Calculated properties

CuInGeO4 (Cc), Cr substituting for Ge, 1 in 4 by HSE06 hybrid DFT (remark: doubtful: it includes the strain energy of another functional's geometry) -> ΔE_sub -0.19 eV
Pd-Au-Sn compound Pd₂AuSn (P4/mmm), neutral oxygen interstitial (Oᵢ), relative to the pure elements, supercell of 32 atoms by MACE-MPA-0 (machine-learned potential) -> formation energy 0.50 eV